A (0 1 0)-oriented surface of Cu1 Ni1 S2 (Cmc2_1) (terminated by S over Ni) was studied in r2SCAN, where its work function equals 6.06 eV.